Calculated properties

hauerite (MnS2) in Pa-3
functional: B3LYP
aggregate shear modulus: 34.1 GPa
aggregate Young's modulus: 86.0 GPa
effective isotropic Poisson ratio: 0.261
elastic modulus C11: 102 GPa
elastic modulus C12: 38.7 GPa
elastic modulus C13: 38.7 GPa